r2SCAN+rVV10 predicts that KSn₃₀TcSe₃₂ (P1, triclinic) has a density of 5.97 g/cm^3, an E_hull (compound itself excluded from the hull) of 38 meV/atom, a cohesive energy Ec of 3.56 eV/atom and a DOS at the Fermi level of 0.00 per eV per atom.

r2SCAN+U gives MgFeO2 (Pmmn) a density of 4.77 g/cm^3 and an E_hull (compound itself excluded from the hull) of 22 meV/atom.

r²SCAN predicts that TiGe (I4₁/amd, tetragonal) has a density of 6.24 g/cm^3, an E_hull (compound itself excluded from the hull) of 41 meV/atom, a cohesive energy Ec of 4.89 eV/atom and a DOS at the Fermi level of 0.48 per eV per atom. Experiment gives TiGe (orthorhombic, Pmm2) a density of 5.86 g/cm³.

r²SCAN predicts that PbLa₃₁O₃₂Se₈S₁₆ (Pmm2, orthorhombic) has a density of 5.67 g/cm^3, an E_hull (compound itself excluded from the hull) of 24 meV/atom and a cohesive energy Ec of 6.28 eV/atom.

r2SCAN+rVV10 gives NaNd₁₂Te₁₄ (Pmm2, orthorhombic) a density of 6.50 g/cm^3, an E_hull (compound itself excluded from the hull) of 38 meV/atom and a DOS at the Fermi level of 0.47 per eV per atom.

r²SCAN gives GdGe39SbSe32S7 (P1) a density of 4.85 g/cm^3, an E_hull (compound itself excluded from the hull) of 97 meV/atom and a cohesive energy Ec of 3.45 eV/atom.

optB86b-vdW gives NbHg₂ (I4/mmm, tetragonal) a density of 13.95 g/cm^3, an E_hull (compound itself excluded from the hull) of 202 meV/atom and a DOS at the Fermi level of 0.50 per eV per atom.

r²SCAN gives Li3Ta8Co8Ga3Sn5 (R3m) a density of 11.06 g/cm^3, an E_hull (compound itself excluded from the hull) of 74 meV/atom and a cohesive energy Ec of 5.10 eV/atom.

r2SCAN+rVV10 gives RaSrTi₂O₆ (Pm-3m, cubic) a density of 6.71 g/cm^3, an E_hull (compound itself excluded from the hull) of 18 meV/atom and a cohesive energy Ec of 6.49 eV/atom.

r2SCAN+rVV10 gives ZnBe₄Se₅ (Cmc2₁, orthorhombic) a density of 4.57 g/cm^3, an E_hull (compound itself excluded from the hull) of 16 meV/atom and a cohesive energy Ec of 3.98 eV/atom.

r²SCAN gives NiPt₇ (Fm-3m, cubic) a density of 19.90 g/cm^3 and a cohesive energy Ec of 5.60 eV/atom.

r²SCAN gives FeIn₃₁O₄₈ (R-3, rhombohedral) a density of 6.99 g/cm^3, an E_hull (compound itself excluded from the hull) of 7 meV/atom and a cohesive energy Ec of 4.53 eV/atom.